Calculations on CrScAsO6 [P42nm, #102] with r²SCAN+U yield a ⟨V_Bader⟩(Sc) of 8.0 Å^3, a ⟨V_Bader⟩(Cr) of 7.0 Å^3, a ⟨V_Bader⟩(As) of 6.0 Å^3 and a ⟨V_Bader⟩(O) of 11.7 Å^3.